Simulation summary

AgCuCdSiSe4 in I-4 by DD-r2SCANH with spin-orbit coupling -> Eg^dir − Eg (DD-r2SCANH) 0.00 eV
Li2CaSiO4 (lithium calcium silicate) in No. 121 by DD-r2SCANH -> Eg^dir − Eg (DD-r2SCANH) 0.50 eV
Al2S3 (aluminium sulphide) in No. 167 by DD-r2SCANH -> Eg^dir − Eg (DD-r2SCANH) 0.32 eV
B-tantalum(V) oxide by DD-r2SCANH with spin-orbit coupling -> Eg^dir − Eg (DD-r2SCANH) 0.23 eV
MgZn4Se5 (magnesium zinc selenide) in No. 156 by DD-r2SCANH with spin-orbit coupling -> Eg^dir − Eg (DD-r2SCANH) 0.00 eV
CaNb2O4 (calcium niobium oxide) in No. 57 by DD-r2SCANH with spin-orbit coupling -> Eg^dir − Eg (DD-r2SCANH) 0.27 eV